Relaxed structures from a DFT study of interstitial Ru inside the layer in free-standing monolayer 2H-MoS2

They can include metastable forms and reference structures, such as a clean host or a free molecule. Learned potentials proposed many of the starting structures, and made any amorphous part.

A slab (Mo36RuS72, charge +2), relaxed in HSE06:
109
Lattice="18.902 0 0 -9.451 16.3696 0 0 0 19" pbc="T T F"
S 7.541 15.259 7.744
S -0.004 2.203 7.769
S -7.545 15.256 7.754
S 3.191 1.844 8.065
S 6.328 1.829 8.084
S 9.451 1.822 8.101
S 12.575 1.83 8.085
S 15.711 1.846 8.068
S -1.604 4.62 8.08
S 1.602 4.62 8.077
S 4.747 4.567 8.088
S 7.884 4.553 8.104
S 11.019 4.553 8.105
S 14.156 4.567 8.092
S -3.157 7.294 8.108
S -0.001 7.301 8.102
S 3.156 7.294 8.104
S 6.304 7.274 8.106
S 9.452 7.267 8.108
S 12.599 7.274 8.109
S -4.713 9.986 8.107
S -1.572 10.003 8.114
S 1.57 10.003 8.112
S 4.712 9.986 8.103
S 7.872 9.974 8.091
S 11.031 9.975 8.093
S -6.251 12.666 8.077
S -3.127 12.715 8.098
S -0.001 12.724 8.109
S 3.125 12.715 8.094
S 6.25 12.666 8.072
S 9.452 12.682 8.072
S -4.647 15.445 8.069
S 4.645 15.445 8.067
S -1.555 15.454 8.098
S 1.554 15.454 8.097
Mo 9.449 16.365 8.142
Mo 6.324 0.005 9.635
Mo 12.578 0.005 9.634
Mo 4.743 2.738 9.623
Mo 7.882 2.733 9.65
Mo 14.159 2.737 9.626
Mo -1.586 2.769 9.585
Mo 1.588 2.768 9.581
Mo 0 5.477 9.637
Mo 3.167 5.472 9.642
Mo 15.735 5.472 9.646
Mo 6.294 10.889 9.641
Mo 9.451 10.893 9.631
Mo 12.607 10.889 9.645
Mo -7.843 13.611 9.582
Mo -4.706 13.629 9.63
Mo 4.705 13.629 9.627
Mo 7.842 13.61 9.577
Mo -6.258 16.359 9.572
Mo 6.257 16.357 9.57
Mo 9.451 0.003 9.652
Mo 11.02 2.733 9.651
Mo 6.308 5.458 9.653
Mo 9.451 5.456 9.659
Mo 12.593 5.458 9.656
Mo -1.577 8.188 9.662
Mo 1.577 8.188 9.66
Mo 4.729 8.182 9.658
Mo 7.878 8.176 9.655
Mo 11.024 8.176 9.657
Mo 14.173 8.182 9.662
Mo -3.147 10.908 9.661
Mo 0 10.912 9.665
Mo 3.147 10.908 9.657
Mo -1.57 13.639 9.655
Mo 1.57 13.639 9.654
Ru 9.45 16.366 10.323
S 3.148 1.814 11.127
S 15.754 1.812 11.129
S 9.449 12.739 11.133
S 6.301 1.823 11.188
S 9.45 1.822 11.203
S 12.6 1.822 11.189
S 4.731 4.541 11.192
S 7.877 4.545 11.206
S 11.023 4.545 11.208
S 14.17 4.54 11.196
S -1.589 4.553 11.171
S 1.591 4.552 11.167
S -3.155 7.275 11.211
S 0.001 7.274 11.207
S 3.155 7.274 11.207
S 6.305 7.271 11.208
S 9.45 7.271 11.21
S 12.596 7.271 11.211
S -4.727 9.999 11.21
S -1.576 10.003 11.215
S 1.577 10.003 11.213
S 4.727 9.999 11.205
S 7.88 10 11.195
S 11.02 10 11.198
S -6.299 12.716 11.168
S -3.15 12.733 11.202
S 0 12.734 11.21
S 3.15 12.733 11.2
S 6.299 12.715 11.162
S -7.689 15.362 11.243
S 7.687 15.357 11.235
S -4.711 15.471 11.159
S -1.573 15.464 11.201
S 1.572 15.464 11.2
S 4.71 15.469 11.157
S 0.004 2.024 11.256

A slab (Mo36RuS72, charge +2), relaxed in HSE06:
109
Lattice="18.902 0 0 -9.451 16.3696 0 0 0 19" pbc="T T F"
S -7.537 15.252 7.774
S 7.543 15.253 7.785
S 0.002 2.154 7.881
S 3.188 1.846 8.046
S 15.713 1.847 8.043
S -4.629 15.445 8.046
S 4.63 15.445 8.046
S 6.329 1.831 8.054
S 9.451 1.825 8.065
S 12.573 1.831 8.053
S -1.606 4.624 8.058
S 1.607 4.624 8.059
S 4.746 4.568 8.062
S 7.884 4.556 8.068
S 11.018 4.556 8.068
S 14.155 4.568 8.06
S -3.156 7.296 8.071
S 0.001 7.3 8.071
S 3.157 7.295 8.073
S 6.305 7.276 8.074
S 9.451 7.27 8.072
S 12.597 7.276 8.072
S -4.709 9.984 8.07
S -1.569 10.001 8.076
S 1.571 10.001 8.077
S 4.71 9.984 8.072
S 7.874 9.98 8.066
S 11.028 9.98 8.065
S -6.242 12.66 8.054
S -3.121 12.712 8.061
S 0.001 12.721 8.072
S 3.122 12.712 8.062
S 6.244 12.66 8.055
S 9.451 12.696 8.063
S -1.549 15.453 8.06
S 1.549 15.452 8.06
Mo 9.457 16.318 8.335
Mo 6.342 0.006 9.604
Mo 9.451 0.003 9.616
Mo 12.561 0.006 9.604
Mo 4.748 2.738 9.599
Mo 7.884 2.736 9.615
Mo 11.018 2.737 9.614
Mo 14.154 2.739 9.597
Mo -1.606 2.79 9.581
Mo 1.605 2.79 9.584
Mo 0 5.486 9.613
Mo 3.172 5.482 9.618
Mo 6.311 5.46 9.621
Mo 9.451 5.458 9.623
Mo 12.591 5.46 9.62
Mo 15.73 5.482 9.616
Mo -1.577 8.19 9.628
Mo 1.577 8.19 9.629
Mo 4.728 8.182 9.627
Mo 7.878 8.177 9.624
Mo 11.024 8.177 9.623
Mo 14.174 8.182 9.626
Mo -3.142 10.906 9.624
Mo 0 10.91 9.629
Mo 3.143 10.906 9.626
Mo 6.287 10.88 9.617
Mo 9.451 10.894 9.611
Mo 12.616 10.88 9.615
Mo -7.817 13.599 9.576
Mo -4.689 13.621 9.602
Mo -1.565 13.637 9.619
Mo 1.566 13.637 9.62
Mo 4.69 13.622 9.603
Mo 7.818 13.598 9.579
Mo -6.231 16.353 9.558
Mo 6.232 16.356 9.558
Ru 9.456 16.316 10.535
S 3.17 1.815 11.115
S 15.732 1.817 11.113
S -6.268 12.689 11.147
S 6.269 12.69 11.149
S 9.452 12.729 11.122
S -4.671 15.464 11.134
S 4.673 15.465 11.134
S 6.313 1.826 11.158
S 9.451 1.825 11.167
S 12.59 1.826 11.157
S -0.002 2.058 11.215
S 4.74 4.547 11.164
S 7.881 4.548 11.172
S 11.021 4.549 11.172
S 14.162 4.547 11.162
S -1.601 4.584 11.152
S 1.6 4.585 11.154
S -3.157 7.283 11.178
S 0 7.284 11.178
S 3.157 7.283 11.18
S 6.307 7.272 11.176
S 9.451 7.271 11.176
S 12.596 7.272 11.175
S -4.718 9.992 11.176
S -1.573 10.003 11.18
S 1.574 10.003 11.181
S 4.719 9.992 11.178
S 7.879 9.994 11.169
S 11.025 9.994 11.168
S -3.137 12.726 11.171
S 0 12.731 11.176
S 3.137 12.727 11.172
S -7.605 15.321 11.226
S 7.61 15.326 11.224
S -1.561 15.461 11.168
S 1.562 15.461 11.168

A slab (Mo36RuS72, charge +1, net moment 3 μB), relaxed in HSE06:
109
Lattice="18.902 0 0 -9.451 16.3696 0 0 0 19" pbc="T T F"
S 0 2.201 7.794
S -7.544 15.269 7.794
S 7.545 15.269 7.794
S 3.175 1.833 8.02
S 6.321 1.826 8.024
S 9.451 1.822 8.032
S 12.582 1.826 8.024
S 15.727 1.833 8.02
S -1.607 4.632 8.019
S 1.607 4.632 8.019
S 4.742 4.561 8.024
S 7.882 4.55 8.03
S 11.021 4.55 8.03
S 14.161 4.561 8.024
S -3.156 7.298 8.028
S 0 7.307 8.025
S 3.157 7.298 8.028
S 6.304 7.274 8.032
S 9.451 7.269 8.03
S 12.599 7.274 8.031
S -4.708 9.987 8.028
S -1.57 10.006 8.033
S 1.57 10.006 8.033
S 4.709 9.987 8.028
S 7.872 9.983 8.024
S 11.03 9.983 8.024
S -6.243 12.662 8.019
S -3.122 12.716 8.025
S 0 12.726 8.033
S 3.123 12.716 8.026
S 6.244 12.662 8.019
S 9.451 12.703 8.02
S -4.636 15.445 8.019
S 4.636 15.445 8.019
S -1.552 15.454 8.028
S 1.553 15.454 8.028
Mo 0.001 0 8.332
Mo -1.589 2.8 9.541
Mo 1.589 2.8 9.542
Mo -7.821 13.593 9.541
Mo 7.821 13.593 9.542
Mo -6.231 16.346 9.541
Mo 6.232 16.346 9.542
Mo 6.339 0.002 9.575
Mo 9.451 0.001 9.583
Mo 12.564 0.002 9.575
Mo 4.739 2.736 9.566
Mo 7.882 2.734 9.579
Mo 11.021 2.734 9.579
Mo 14.163 2.736 9.566
Mo 0 5.499 9.569
Mo 3.172 5.488 9.575
Mo 6.309 5.459 9.579
Mo 9.451 5.456 9.581
Mo 12.594 5.458 9.579
Mo 15.731 5.488 9.575
Mo -4.726 8.184 9.583
Mo -1.576 8.195 9.584
Mo 1.576 8.196 9.584
Mo 4.727 8.184 9.583
Mo 7.878 8.177 9.579
Mo 11.024 8.177 9.579
Mo -3.141 10.907 9.584
Mo 0 10.913 9.587
Mo 3.142 10.907 9.584
Mo 6.284 10.879 9.575
Mo 9.451 10.897 9.566
Mo 12.619 10.879 9.575
Mo -4.688 13.62 9.57
Mo -1.565 13.636 9.584
Mo 1.566 13.637 9.584
Mo 4.689 13.62 9.57
Ru 0.001 0 10.575
S 3.154 1.82 11.082
S 6.308 1.826 11.124
S 9.451 1.824 11.131
S 12.595 1.826 11.124
S 15.749 1.821 11.082
S 4.736 4.549 11.124
S 7.88 4.549 11.131
S 11.023 4.549 11.131
S 14.167 4.549 11.124
S -1.599 4.596 11.109
S 1.599 4.596 11.109
S -3.156 7.289 11.135
S 0 7.292 11.134
S 3.156 7.289 11.135
S 6.306 7.272 11.131
S 9.451 7.271 11.131
S 12.597 7.272 11.131
S -4.716 9.992 11.135
S -1.572 10.005 11.137
S 1.573 10.005 11.137
S 4.717 9.992 11.135
S 7.879 9.994 11.124
S 11.023 9.994 11.124
S -6.269 12.687 11.109
S -3.135 12.723 11.134
S 0 12.729 11.137
S 3.136 12.723 11.134
S 6.27 12.687 11.11
S 9.451 12.728 11.081
S -4.671 15.456 11.109
S -1.561 15.458 11.135
S 1.561 15.458 11.135
S 4.671 15.456 11.11
S 0 2.11 11.206
S -7.623 15.314 11.206
S 7.624 15.315 11.206

A slab (Mo36RuS72, charge +1, net moment 1 μB), relaxed in HSE06:
109
Lattice="18.902 0 0 -9.451 16.3696 0 0 0 19" pbc="T T F"
S -7.566 15.235 7.738
S 7.567 15.236 7.741
S 0 2.166 7.865
S 3.177 1.849 8.039
S 6.323 1.83 8.042
S 12.579 1.83 8.042
S 15.725 1.85 8.038
S -4.651 15.444 8.032
S -1.554 15.45 8.047
S 4.652 15.444 8.032
S 1.555 15.45 8.046
S 9.451 1.824 8.053
S -1.601 4.617 8.067
S 1.602 4.616 8.067
S 4.739 4.57 8.062
S 7.881 4.558 8.064
S 11.021 4.558 8.064
S 14.164 4.571 8.062
S -3.154 7.293 8.078
S 0 7.296 8.079
S 3.154 7.293 8.078
S 6.303 7.278 8.077
S 9.451 7.274 8.076
S 12.599 7.278 8.077
S -4.713 9.986 8.075
S -1.571 9.999 8.077
S 1.571 9.999 8.077
S 4.714 9.986 8.075
S 7.875 9.984 8.073
S 11.027 9.984 8.073
S -6.256 12.665 8.057
S -3.127 12.71 8.056
S 0 12.718 8.063
S 3.128 12.71 8.056
S 6.256 12.665 8.057
S 9.451 12.696 8.074
Mo 9.453 16.342 8.304
Mo -6.252 16.361 9.541
Mo 6.252 16.362 9.541
Mo 6.332 0.002 9.588
Mo 9.451 0 9.6
Mo 12.57 0.003 9.587
Mo 4.744 2.735 9.589
Mo 7.882 2.733 9.603
Mo 11.02 2.733 9.603
Mo 14.158 2.735 9.589
Mo 1.607 2.78 9.586
Mo 17.295 2.779 9.586
Mo -3.165 5.479 9.622
Mo 0 5.481 9.622
Mo 3.166 5.479 9.622
Mo 6.309 5.459 9.619
Mo 9.451 5.457 9.62
Mo 12.593 5.459 9.619
Mo -4.726 8.183 9.631
Mo -1.576 8.191 9.633
Mo 1.577 8.191 9.633
Mo 4.727 8.183 9.631
Mo 7.878 8.178 9.628
Mo 11.025 8.178 9.628
Mo -3.143 10.908 9.623
Mo 0 10.911 9.625
Mo 3.143 10.908 9.623
Mo 6.289 10.886 9.621
Mo 9.451 10.896 9.62
Mo 12.614 10.886 9.621
Mo -7.827 13.605 9.581
Mo -4.697 13.624 9.595
Mo -1.567 13.637 9.608
Mo 1.568 13.637 9.608
Mo 4.698 13.624 9.594
Mo 7.828 13.605 9.581
Ru 9.453 16.312 10.508
S 3.167 1.809 11.104
S 6.309 1.819 11.144
S 12.593 1.819 11.144
S 15.735 1.81 11.104
S -6.273 12.705 11.148
S 6.273 12.705 11.148
S 9.451 12.736 11.127
S -4.691 15.471 11.117
S 4.692 15.471 11.117
S 9.451 1.819 11.152
S 4.738 4.539 11.16
S 7.88 4.541 11.165
S 11.022 4.541 11.165
S 14.165 4.539 11.16
S -1.595 4.569 11.16
S 1.595 4.569 11.16
S -3.155 7.282 11.182
S 0 7.283 11.182
S 3.155 7.282 11.182
S 6.305 7.269 11.177
S 9.451 7.267 11.176
S 12.598 7.269 11.177
S -4.717 9.997 11.178
S -1.573 10.008 11.179
S 1.573 10.008 11.179
S 4.717 9.997 11.178
S 7.876 9.996 11.174
S 11.026 9.996 11.174
S -3.139 12.734 11.162
S 0 12.736 11.165
S 3.14 12.734 11.162
S -7.618 15.342 11.248
S 7.62 15.343 11.246
S -1.566 15.462 11.151
S 1.567 15.462 11.151
S 0 2.038 11.262

A slab (Mo36RuS72, net moment 2 μB), relaxed in HSE06:
109
Lattice="18.902 0 0 -9.451 16.3696 0 0 0 19" pbc="T T F"
S 0 2.194 7.763
S -7.55 15.272 7.763
S 7.551 15.272 7.763
S 3.174 1.832 8.02
S 6.319 1.823 8.029
S 9.451 1.819 8.038
S 12.583 1.823 8.029
S 15.729 1.832 8.02
S 7.881 4.55 8.037
S 11.022 4.55 8.037
S -1.602 4.621 8.021
S 1.603 4.621 8.021
S 4.738 4.561 8.029
S 14.164 4.561 8.029
S -3.153 7.297 8.035
S 0 7.305 8.032
S 3.154 7.297 8.035
S 6.302 7.275 8.039
S 9.451 7.27 8.037
S 12.601 7.275 8.038
S -4.708 9.99 8.035
S -1.569 10.007 8.041
S 1.57 10.007 8.041
S 4.709 9.99 8.035
S 7.87 9.986 8.029
S 11.032 9.986 8.029
S -6.25 12.671 8.021
S -3.124 12.717 8.032
S 0 12.725 8.041
S 3.125 12.717 8.032
S 6.251 12.671 8.021
S 9.451 12.705 8.021
S -4.648 15.447 8.021
S 4.648 15.447 8.021
S -1.555 15.452 8.035
S 1.555 15.452 8.035
Mo 0 0 8.324
Mo -1.591 2.788 9.539
Mo 1.592 2.788 9.539
Mo -7.832 13.597 9.539
Mo 7.833 13.597 9.539
Mo -6.24 16.354 9.539
Mo 6.241 16.354 9.539
Mo 6.333 -0.001 9.579
Mo 9.451 -0.001 9.589
Mo 12.57 -0.001 9.579
Mo 4.737 2.735 9.567
Mo 7.881 2.732 9.584
Mo 11.022 2.732 9.584
Mo 14.165 2.735 9.567
Mo -3.165 5.484 9.579
Mo 0 5.493 9.572
Mo 3.166 5.484 9.579
Mo 6.307 5.458 9.584
Mo 9.451 5.456 9.587
Mo 12.596 5.458 9.584
Mo -4.724 8.185 9.589
Mo -1.575 8.195 9.59
Mo 1.575 8.195 9.59
Mo 4.725 8.185 9.589
Mo 7.877 8.179 9.584
Mo 11.025 8.179 9.584
Mo -6.284 10.886 9.579
Mo -3.141 10.908 9.59
Mo 0 10.913 9.594
Mo 3.142 10.908 9.59
Mo 6.284 10.886 9.579
Mo 9.451 10.9 9.567
Mo -4.694 13.623 9.572
Mo -1.566 13.636 9.59
Mo 1.567 13.636 9.59
Mo 4.694 13.623 9.572
Ru 0.001 0 10.567
S 3.149 1.818 11.078
S 6.303 1.823 11.126
S 9.451 1.822 11.135
S 12.599 1.823 11.126
S 15.753 1.818 11.078
S 4.731 4.547 11.126
S 7.878 4.548 11.135
S 11.025 4.548 11.135
S 14.172 4.547 11.126
S -1.592 4.58 11.11
S 1.593 4.58 11.11
S -3.153 7.285 11.139
S 0 7.287 11.138
S 3.153 7.285 11.139
S 6.304 7.273 11.135
S 9.451 7.273 11.135
S 12.599 7.273 11.135
S -4.718 9.996 11.139
S -1.573 10.005 11.143
S 1.573 10.005 11.143
S 4.719 9.996 11.139
S 7.879 9.999 11.126
S 11.024 9.999 11.126
S -6.28 12.7 11.11
S -3.14 12.726 11.138
S 0 12.729 11.143
S 3.14 12.726 11.138
S 6.281 12.7 11.11
S 9.451 12.733 11.079
S -4.688 15.458 11.11
S -1.565 15.458 11.139
S 1.566 15.458 11.138
S 4.688 15.458 11.11
S 0 2.095 11.236
S -7.636 15.322 11.237
S 7.637 15.322 11.236

A slab (Mo36RuS72), relaxed in HSE06:
109
Lattice="18.902 0 0 -9.451 16.3696 0 0 0 19" pbc="T T F"
S 0.005 2.172 7.758
S -7.563 15.289 7.764
S 7.562 15.283 7.773
S 3.177 1.832 8.012
S 6.32 1.824 8.016
S 9.451 1.82 8.024
S 12.583 1.822 8.016
S 15.727 1.829 8.012
S 7.881 4.55 8.023
S 11.021 4.549 8.022
S -1.6 4.614 8.002
S 1.603 4.616 8.005
S 4.74 4.56 8.014
S 14.163 4.558 8.012
S -3.153 7.295 8.013
S 0.001 7.303 8.011
S 3.155 7.296 8.016
S 6.303 7.275 8.023
S 9.451 7.27 8.021
S 12.6 7.274 8.019
S -4.709 9.991 8.013
S -1.569 10.007 8.019
S 1.571 10.007 8.021
S 4.71 9.991 8.018
S 7.871 9.987 8.014
S 11.03 9.987 8.011
S -6.253 12.677 8.004
S -3.125 12.719 8.013
S 0.001 12.727 8.022
S 3.126 12.718 8.017
S 6.253 12.675 8.01
S 9.449 12.708 8.012
S -4.65 15.45 8.008
S 4.651 15.448 8.012
S -1.555 15.454 8.019
S 1.556 15.453 8.02
Mo 9.449 16.366 8.379
Mo -1.592 2.787 9.527
Mo 1.594 2.788 9.53
Mo -7.832 13.598 9.529
Mo 7.831 13.595 9.536
Mo -6.237 16.356 9.533
Mo 6.237 16.355 9.537
Mo 6.334 -0.001 9.564
Mo 9.451 -0.001 9.574
Mo 12.569 -0.001 9.566
Mo 4.739 2.736 9.557
Mo 7.882 2.733 9.571
Mo 11.022 2.733 9.57
Mo 14.165 2.735 9.555
Mo -3.165 5.484 9.558
Mo 0.001 5.492 9.553
Mo 3.166 5.484 9.562
Mo 6.307 5.459 9.57
Mo 9.452 5.457 9.572
Mo 12.596 5.459 9.567
Mo -4.724 8.185 9.567
Mo -1.575 8.195 9.567
Mo 1.575 8.195 9.569
Mo 4.725 8.185 9.571
Mo 7.877 8.179 9.569
Mo 11.026 8.179 9.567
Mo -6.284 10.887 9.559
Mo -3.141 10.908 9.568
Mo 0 10.913 9.574
Mo 3.141 10.907 9.572
Mo 6.284 10.886 9.564
Mo 9.451 10.9 9.554
Mo -4.693 13.624 9.555
Mo -1.566 13.636 9.571
Mo 1.566 13.636 9.573
Mo 4.693 13.623 9.561
Ru 9.448 16.364 10.602
S 3.152 1.82 11.07
S 6.305 1.823 11.113
S 9.452 1.822 11.121
S 12.598 1.824 11.113
S 15.752 1.822 11.07
S 4.731 4.55 11.112
S 7.879 4.549 11.12
S 11.026 4.55 11.119
S -1.593 4.584 11.091
S 1.593 4.585 11.094
S 14.173 4.55 11.109
S -3.152 7.286 11.116
S -0.001 7.287 11.117
S 3.152 7.286 11.12
S 6.304 7.275 11.119
S 9.453 7.275 11.118
S 12.6 7.275 11.115
S -4.717 9.996 11.117
S -1.573 10.004 11.121
S 1.572 10.003 11.124
S 4.717 9.995 11.122
S 7.879 9.999 11.111
S 11.026 9.999 11.109
S -6.277 12.697 11.093
S -3.139 12.724 11.119
S -0.001 12.727 11.125
S 3.137 12.723 11.123
S 6.276 12.695 11.1
S 9.453 12.731 11.069
S -4.682 15.456 11.097
S -1.564 15.456 11.123
S 1.563 15.456 11.124
S 4.681 15.457 11.101
S 0 2.105 11.229
S -7.625 15.315 11.233
S 7.622 15.313 11.242

A slab (Mo36RuS72, charge -1, net moment 1 μB), relaxed in r2SCAN+rVV10:
109
Lattice="19.0338 0 0 -9.5169 16.4837 0 0 0 19" pbc="T T F"
S -7.587 15.37 7.512
S 3.169 7.331 7.837
S 6.364 7.314 7.844
S 1.575 10.08 7.842
S 4.753 10.073 7.835
S -6.282 12.743 7.813
S -3.139 12.802 7.835
S -4.659 15.553 7.814
S 6.368 1.839 7.863
S 9.562 1.838 7.918
S 3.131 1.879 7.877
S 1.559 4.59 7.929
S 4.769 4.574 7.855
S 7.964 4.57 7.879
S 11.148 4.553 7.946
S -3.179 7.319 7.921
S -0.013 7.341 7.883
S 9.541 7.302 7.878
S 12.707 7.284 7.918
S -4.744 10.044 7.865
S 11.109 10.05 7.861
S -1.588 10.07 7.859
S 7.941 10.067 7.853
S 0.002 12.824 7.858
S 3.153 12.825 7.881
S 6.321 12.839 7.926
S 9.456 12.832 7.875
S -1.554 15.571 7.865
S 1.589 15.579 7.92
S 12.762 1.833 8.025
S 14.311 4.516 8.026
S -1.6 4.613 7.982
S 4.723 15.564 7.98
S -0.06 1.912 8.095
S 7.833 15.582 8.094
S 15.944 1.785 8.208
Ru -9.17 16.285 8.973
Mo -7.868 13.713 9.309
Mo -6.292 16.441 9.31
Mo 4.767 2.741 9.412
Mo 7.941 2.746 9.44
Mo 3.194 5.524 9.412
Mo 6.358 5.491 9.411
Mo 4.765 8.238 9.387
Mo 7.941 8.233 9.41
Mo 11.109 8.234 9.439
Mo -1.585 8.275 9.446
Mo 1.592 8.265 9.407
Mo -6.327 10.967 9.408
Mo -3.166 10.991 9.413
Mo -0.005 10.993 9.41
Mo 3.156 10.973 9.405
Mo 6.331 10.956 9.409
Mo 9.527 10.985 9.409
Mo -4.723 13.717 9.373
Mo -1.584 13.73 9.413
Mo 1.558 13.719 9.445
Mo -3.144 16.48 9.409
Mo 11.116 2.739 9.519
Mo 1.596 2.81 9.533
Mo 9.53 5.488 9.455
Mo 12.703 5.488 9.519
Mo -3.168 5.553 9.54
Mo -0.005 5.578 9.499
Mo -4.759 8.256 9.458
Mo 4.685 13.7 9.496
Mo 7.882 13.697 9.53
Mo -0.012 16.478 9.458
Mo 3.124 16.452 9.538
Mo 14.309 2.728 9.637
Mo -1.548 2.992 9.731
Mo 6.153 16.329 9.73
Mo 18.168 0.501 10.66
S -7.94 15.573 10.834
S -6.33 12.825 10.921
S -4.754 15.553 10.922
S 3.201 1.776 10.955
S 6.341 1.824 10.975
S 9.49 1.821 11.027
S 4.773 4.577 10.963
S 7.923 4.581 10.99
S 1.656 4.697 11.014
S 6.346 7.326 10.954
S 9.512 7.333 10.989
S -3.176 7.417 11.039
S 0.028 7.42 11.01
S 3.193 7.353 10.955
S 12.684 7.355 11.026
S 4.747 10.043 10.954
S -4.754 10.101 10.987
S -1.585 10.107 10.984
S 1.581 10.077 10.965
S 7.94 10.063 10.96
S 11.107 10.081 10.973
S 6.278 12.702 11.011
S -3.174 12.822 10.963
S -0.027 12.804 10.983
S 3.106 12.751 11.008
S 9.578 12.824 10.953
S 1.507 15.526 11.038
S -1.606 15.55 10.988
S 12.657 1.807 11.118
S 11.089 4.587 11.052
S 14.28 4.62 11.119
S 15.925 1.795 11.223
S -1.583 4.843 11.176
S 4.533 15.434 11.174
S 0.088 2.407 11.488
S 7.478 15.204 11.486

A slab (Mo36RuS72, charge -1, net moment 1 μB), relaxed in HSE06:
109
Lattice="18.902 0 0 -9.451 16.3696 0 0 0 19" pbc="T T F"
S -7.52 15.255 7.516
S 3.147 7.277 7.839
S 6.319 7.265 7.845
S 1.567 10.008 7.841
S 4.723 10.006 7.839
S -6.229 12.647 7.807
S -3.111 12.709 7.829
S -4.616 15.441 7.807
S 6.322 1.827 7.86
S 9.494 1.827 7.916
S 3.102 1.867 7.882
S 1.541 4.546 7.939
S 4.732 4.54 7.857
S 7.906 4.54 7.877
S 11.067 4.523 7.945
S 12.616 7.234 7.916
S -3.158 7.267 7.92
S -0.012 7.288 7.884
S 9.472 7.253 7.877
S -4.709 9.971 7.86
S -1.573 9.997 7.855
S 7.885 10.002 7.856
S 11.03 9.981 7.86
S 0.006 12.734 7.855
S 3.134 12.736 7.883
S 9.386 12.749 7.881
S 6.284 12.762 7.939
S -1.539 15.462 7.86
S 1.578 15.471 7.92
S 12.67 1.823 8.028
S 14.207 4.486 8.028
S -1.592 4.584 7.987
S 4.685 15.457 7.987
S -0.076 1.889 8.122
S 7.776 15.491 8.12
S 15.827 1.776 8.227
Ru -9.08 16.154 8.983
Mo -7.798 13.611 9.298
Mo -6.236 16.317 9.298
Mo 4.732 2.719 9.404
Mo 7.883 2.728 9.43
Mo 3.169 5.482 9.407
Mo 6.311 5.453 9.403
Mo 9.46 5.451 9.446
Mo -4.726 8.199 9.448
Mo -1.573 8.218 9.437
Mo 1.581 8.207 9.399
Mo 4.731 8.181 9.381
Mo 7.885 8.178 9.403
Mo 11.03 8.178 9.43
Mo -6.279 10.887 9.396
Mo -3.141 10.913 9.4
Mo -0.004 10.915 9.4
Mo 3.135 10.897 9.399
Mo 6.288 10.884 9.406
Mo 9.463 10.912 9.403
Mo -4.683 13.617 9.359
Mo -1.57 13.633 9.4
Mo 1.547 13.623 9.436
Mo -3.117 16.364 9.396
Mo -0.013 16.363 9.448
Mo 11.033 2.722 9.511
Mo 1.577 2.78 9.538
Mo -3.151 5.52 9.535
Mo -0.007 5.542 9.495
Mo 12.61 5.454 9.511
Mo 4.649 13.605 9.495
Mo 7.833 13.615 9.537
Mo 3.095 16.339 9.535
Mo 14.196 2.717 9.636
Mo -1.547 2.986 9.734
Mo 6.092 16.217 9.734
Mo 18.01 0.516 10.628
S -7.857 15.449 10.799
S 3.183 1.753 10.941
S 4.738 4.542 10.947
S 3.17 7.301 10.94
S 6.301 7.275 10.939
S 1.57 10.007 10.949
S 4.714 9.974 10.94
S 7.886 9.995 10.946
S -6.274 12.728 10.902
S -3.147 12.73 10.941
S 9.524 12.737 10.94
S -4.709 15.439 10.902
S 6.297 1.809 10.956
S 9.419 1.809 11.008
S 7.865 4.549 10.973
S 11.006 4.559 11.035
S 1.642 4.661 11.001
S 9.444 7.283 10.973
S 12.594 7.308 11.009
S -3.155 7.371 11.022
S 0.028 7.372 10.996
S -4.717 10.03 10.968
S -1.572 10.037 10.965
S 11.033 10.012 10.956
S 6.236 12.617 11
S -0.027 12.713 10.965
S 3.081 12.66 10.995
S -1.594 15.44 10.968
S 1.49 15.417 11.022
S 12.556 1.797 11.106
S 14.173 4.597 11.106
S 15.795 1.794 11.212
S -1.575 4.825 11.169
S 4.485 15.321 11.168
S 0.074 2.398 11.484
S 7.412 15.107 11.483
